Computed values

At the HISS level, CdIr$_{2}$Sn$_{2}$ intermetallic (space group P$\bar{3}$m1, no. 164) (+2% (0001) biaxial strain) shows a density of states within about 0.2 eV of the Fermi level of 0.314 states/eV per atom, an energy relative to the unstrained cell of 11.97 meV/atom and a mean in-plane stress, positive in tension of 4.841 GPa.
At the HSE06 level, LiMgPtAs (space group F-43m) (on the lattice of LiMgPtSb) shows a density of states within about 0.2 eV of the Fermi level of 0.133 states/eV per atom.
According to HSE03, Zr4GaZnC2 (space group P-6m2) has a density of states within about 0.2 eV of the Fermi level of 0.511 states/eV per atom.
At the HSE06 level, Zr$_{2}$WIn intermetallic (space group P4/mmm, no. 123) shows a density of states within about 0.2 eV of the Fermi level of 0.411 states/eV per atom, a mean Fermi velocity of 5.194 10⁵ m/s, a shear modulus (Hill average) of 52.81 GPa, a Young's modulus (Hill average) of 139.7 GPa, an elastic constant C11 of 222.4 GPa and an elastic constant C12 of 99.67 GPa.
At the LDA level, fcc metallic silver (+1.5% (110) biaxial strain) shows a density of states within about 0.2 eV of the Fermi level of 0.258 states/eV per atom, a mean Fermi velocity of 14.30 10⁵ m/s, a Drude plasma energy (mean over directions) of 9.307 eV, a resistivity times mean free path, ρλ (mean over directions) of 8.235 10⁻¹⁶ Ω m², an energy relative to the unstrained cell of 4.305 meV/atom and a mean in-plane stress, positive in tension of 2.981 GPa. Experimentally, unstrained Ag (Fm-3m) has a plasma energy of 9 eV (approximate, Drude plasma energy).
At the OFR2 level, beta-CoGa (sheared by +2.25% between the [001] and [110] axes) shows a density of states within about 0.2 eV of the Fermi level of 0.676 states/eV per atom, a mean Fermi velocity of 2.596 10⁵ m/s, an energy relative to the unstrained cell of 2.299 meV/atom and a shear stress of 2.875 GPa.
At the LAK level, rock salt tantalum(IV) carbide (uniaxial strain ∥ [111]: +3%, transverse dimensions constant) shows a density of states within about 0.2 eV of the Fermi level of 0.309 states/eV per atom, a mean Fermi velocity of 9.823 10⁵ m/s, an energy relative to the unstrained cell of 17.15 meV/atom and a uniaxial stress, positive in tension of 16.09 GPa.
At the WC level, Y2CuAu (space group Fm-3m) shows a density of states within about 0.2 eV of the Fermi level of 0.559 states/eV per atom and a mean Fermi velocity of 4.393 10⁵ m/s.
At the MS1 level, BaCaRh$_{2}$Ge$_{2}$ (barium calcium rhodium germanide) (space group P4mm, no. 99) shows a density of states within about 0.2 eV of the Fermi level of 0.486 states/eV per atom.
At the HSE12s level, ZrNiAs (zirconium nickel arsenide) (space group P6$_{3}$/mmc, no. 194) shows a density of states within about 0.2 eV of the Fermi level of 0.507 states/eV per atom.
According to SG4, Sc$_{2}$ZnAl intermetallic (space group P4/mmm, no. 123) (+3% (110) biaxial strain) has a density of states within about 0.2 eV of the Fermi level of 0.667 states/eV per atom, a mean Fermi velocity of 3.456 10⁵ m/s, an energy relative to the unstrained cell of 18.07 meV/atom and a mean in-plane stress, positive in tension of 5.015 GPa.
At the PBEsol level, Ti$_{2}$Au intermetallic (space group I4/mcm, no. 140) shows a density of states within about 0.2 eV of the Fermi level of 1.345 states/eV per atom, an elastic constant C11 of 184.7 GPa, an elastic constant C12 of 138.3 GPa, an elastic constant C13 of 89.24 GPa, an elastic constant C33 of 297.0 GPa and an elastic constant C44 of 47.84 GPa.
At the LDA level, CoSn$_{2}$ (cobalt distannide) (space group I4/mcm, no. 140) (uniaxial strain ∥ [110]: +3%, transverse dimensions constant) shows a density of states within about 0.2 eV of the Fermi level of 0.531 states/eV per atom, an energy relative to the unstrained cell of 10.21 meV/atom and a uniaxial stress, positive in tension of 5.998 GPa.
At the HSE06 level, Y$_{2}$InP (yttrium indium phosphide) (space group R$\bar{3}$m, no. 166) shows a density of states within about 0.2 eV of the Fermi level of 0.367 states/eV per atom and a mean Fermi velocity of 6.508 10⁵ m/s.
According to PBEsol, TaCuGeSi (space group P4/nmm) (on the lattice of HfCuGeSi) has a density of states within about 0.2 eV of the Fermi level of 0.245 states/eV per atom.
According to LDA, CaZnAsN (space group P4/nmm) (on the lattice of CaNiAsN) has a density of states within about 0.2 eV of the Fermi level of 0.240 states/eV per atom.